First-principles data

The reaction BuCCH → C6H9* + H* (by C-H scission; BuCCH = 1-hexyne) on amorphous Al2O3 with 7.2 OH per nm² (1.11 nm² cell) was studied in r2SCAN+rVV10 (remark: one patch of a glass that a learned potential made; the slab has a lower form), where its dTS(H–O) of the bond formed in the reaction equals 1.17 Å, its dTS(C–Al) of the bond formed in the reaction equals 2.09 Å, its dTS(C–H) of the bond cleaved in the reaction equals 1.43 Å and its lower bound on the imaginary frequency of the transition state equals 750 cm-1.
Within r2SCAN+rVV10, the reaction O-AlMe2* + H2O + H2O → O-AlMe(OH)* + CH4 + H2O (co-reactant's ligand exchange; following O-H* + AlMe3 → O-AlMe2* + CH4; the grafted Al is bonded to one O and one OH of the surface) on OH-terminated α-cristobalite SiO2(101), 4.9 single SiOH/nm² (1.63 nm² surface cell) is found to have a d(H–O) at the TS (bond formed) of 1.00 Å, a d(H–C) at the TS (bond formed) of 1.49 Å, a d(Al–O) at the TS (bond formed) of 1.80 Å, a R(O-H) in the transition-state geometry, shorter of the two bonds broken of 1.17 Å, a transition-state interatomic distance of the O–H bond broken in the reaction, larger of two values of 1.68 Å and a d(Al–C) at the TS (bond cleaved) of 2.08 Å.